We ran DFT (r2SCAN) on intermetallic Ta₂NbIr in Ama2 and found that its computed band gap is 0.00 eV.